Ti-doped polar orthorhombic HfO2 (Pca2₁) with Ti on 18.8% of cation sites (zero pressure, single Hf26Ti6O64 SQS realization, uniform (no nucleation or domain walls) switching through the tetragonal phase) was studied in r2SCAN+rVV10 (remark: the tetragonal structure is distorted), where its mean anion shift relative to the cation sublattice equals 0.550 Å and its effective anion charge averaged over the switching path equals -1.96 e. Within DD-PBE0 on HSE06 geometries, antisite Si on the N sublattice in β-silicon nitride (charge 0, spin 1/2, on the N site with 3 Si at a mean 1.73 Å, about C3h symmetry, nucleus: Si with 3 Si at 2.12 Å, part of the defect and with the most spin) (remark: this charge is never the stable one; the isotropic part lacks core polarization) is found to have a ²⁹Si isotropic hyperfine coupling constant of -77.5 MHz and an axial component b of the ²⁹Si hyperfine tensor (A∥ = a + 2b) of -80.3 MHz. Within optB88-vdW//rev-vdW-DF2, the reaction cyclo[CH2CH2CHCHCH]* → CpH* + H* on Si-terminated tetragonal MoSi2(112) (remark: not checked against measurements; the surface itself rearranges) is found to have a reaction energy at infinite separation of the adsorbed species of -0.26 eV. Within ωB97M-V/C-PCM//B3LYP-D4, the aq. reaction producing P(O)(OH)2(OSiH3) + SiH4 from H3PO4 + Si2H6 (undissociated species, c = 1 mol/L, pure H2O as implicit solvent only) (remark: checked against only a few measurements) is found to have a free energy of reaction ΔGr (T = 25 °C) of -84.3 kJ/mol. Within rev-vdW-DF2//r2SCAN+rVV10, the reaction O-H* + SiH3(NSi2H6) → O-SiH3* + disilazane (first ligand exchange) on α-cristobalite SiO2(101) with 4.9 single silanols per nm² (1.63 nm² cell) (remark: r2SCAN+rVV10 missed its lab check on barriers) is found to have an activation barrier from the adsorbed state of 0.72 eV, a transition-state energy relative to the separated reactants of 0.23 eV, an activation energy of the reverse reaction starting from the adsorbed products of 1.06 eV and an overall energy barrier including desorption (largest rise from any state to a later one) of 0.72 eV. the perovskite phase of SrTiO3 ((111) film at +0.5% biaxial strain, space group Cc, pseudocubic axes a ≤ b ≤ c, single domain at 0 K and fixed strain) was studied in r2SCAN+rVV10 with PBEsol's Born charges and ε∞ (remark: this method missed its lab check; functionals disagree on how polar it is; seems to include a switch that may be irreversible; the cell is polar, so this may be a frozen ferroelectric's response; its symmetry isn't settled; omits the quantum motion that keeps real SrTiO3 non-polar), where its out-of-plane εr between E = −1 and +1 MV/cm equals 320, its field-induced polarization perpendicular to the film at 1 MV/cm, for the stiffer field polarity equals 23.10 μC/cm2 and its out-of-plane Wst at 1 MV/cm (stiffer field polarity) equals 5.14 J/cm³. Within optB88-vdW//rev-vdW-DF2, the reaction CH2C(CH2)NH* → CH2C(CH2)N* + H* on Cu(111) (remark: the same calculation in rev-vdW-DF2 missed its lab check) is found to have a reaction barrier measured from the adsorbed reactant of 1.70 eV. Within r2SCAN with HSE06 band edges, interstitial Ni in hexagonal La2O3 in P-3m1 (remark: a lower state may be missing; such peaks were too low in GaN) is found to have a free-to-bound emission peak (radiative electron capture, initial q = +2) of 1.44 eV. Within r2SCAN+rVV10, a C atom (bonded to 3 H and C) of intact adsorbed EtSH on clean (111) surface of aluminum (at a coverage of 0.91/nm²) is found to have a C-H bond distance of 1.09 Å, an internuclear distance of the carbon-carbon bond of 1.52 Å and a height h above the top non-H atom of the adsorbate-free slab of 3.9 Å. An O atom (bonded to 2 In and 2 Zn; 3.04 Å from the defect) at an O vacancy (charge 0; the missing O was bonded to 2 In and 2 Zn; nearest metals Zn at 1.7 Å, Zn at 1.8 Å, In at 2.4 Å, In at 2.7 Å and Zn at 2.7 Å) in amorphous 5:1:3 indium-gallium-zinc oxide was studied in HSE06 on r2SCAN geometries (remark: such values missed their lab check; a learned potential made the glass), where its nuclear quadrupole coupling constant C_Q of ¹⁷O equals -2.14 MHz. Within optB88-vdW on rev-vdW-DF2 geometries, an ordered monolayer of the alkyne C14H26 (R-C≡CH → RCC* + ½ H2, R = dodecyl) on unfunctionalized TiN(100) (Γ = 3.2 molecules nm⁻², 2/cell) (remark: not checked against measurements) is found to have an average reaction energy per adsorbate (uncoated surface and gas as reference, negative = favourable) of -1.79 eV. Within r2SCAN molecular dynamics, a recoiling Si atom in SiGe in F-43m (bonded to 4 Ge, 144-atom cell at 0 K, kicked about 3° off [110], 38° from pointing at a bonded neighbour, on a line that passes 0.2 Å from the Si atom 3.9 Å ahead, one trajectory after a recoil of 20.6 eV) is found to have an E_kin of the PKA at 36.79 fs of 8.64 eV, an E_kin of the PKA at 55.46 fs of 6.86 eV, an E_kin of the PKA at 82.93 fs of 0.64 eV, an E_kin of the PKA at 124.53 fs of 0.23 eV, an E_kin of the PKA at 187.96 fs of 0.34 eV and an E_kin of the PKA at 275.71 fs of 0.18 eV. Within RPBE, the interstitially C-doped asymmetric Σ75 52.2° (3 -4 0)/(2 -11 10) GB of CsCl-type NiAl (site ranked 77 of 108 by stability with a machine-learned interatomic potential (1 = most stable), 0.81 solute atoms/nm²) (remark: not checked against measurements; may depend on the cell's size) is found to have an energy change on segregation from the most stable site in bulk NiAl (negative for binding) of -0.34 eV. Within r2SCAN meta-GGA, an O atom (bonded to 1 In and 2 Zn at 1.91 to 2.05 Å) in InGaZnO4 in a low-density amorphous state at 5.24 g/cm³ (sample 1, generated by quenching, no defect introduced) (remark: such values missed their lab check; a learned potential made the glass; the sign means little, as η is near 1) is found to have a nuclear quadrupole coupling constant C_Q of ¹⁷O of -4.35 MHz and an asymmetry parameter of the nuclear quadrupole interaction of 0.96. Within r2SCAN+rVV10, barium-doped ZrO2 in the polar Pca2_1 phase, Ba on 3.12% of cation sites with compensating V_O on 1.56% of O sites ((111) film, -3% biaxial strain, one Zr31BaO63 SQS) (remark: not checked against measurements) is found to have a mean static relative permittivity at constant strain of 24.2, an out-of-plane static dielectric constant at fixed strain of 26.0, a mean optical dielectric constant of 5.05, a clamped static relative permittivity along a (long axis) of 20.3, an ε22^S (static) of 23.6 and a clamped static relative permittivity along the polar axis c of 28.7. gaseous MoF4(NH2)⁻ (triplet, anion of: amidotetrafluoromolybdenum) was studied in r2SCAN-D4//ωB97X-D3(BJ) (remark: the singlet is spin-contaminated, so the true gap is probably about twice this), where its singlet energy relative to the triplet (without ZPE) equals 0.37 eV.